First-principles data

alpha-lead orthovanadate
functional: HSE06
calculated Eg (direct): 4.08 eV